free-standing TiO$_2$ in the rutile structure (P42/mnm, (100) slab, thickness = 6 cation layers) (2×2 supercell, on each face 1 × (3 O → 2 N) per 54 Å²) was studied in r2SCAN+rVV10 (remark: not checked against measurements; these methods wrongly put other TiO2 phases below rutile), where its energy relative to the bulk rutile (P42/mnm) phase and free NH3 and H2O at 0 K equals 745.0 meV per cation.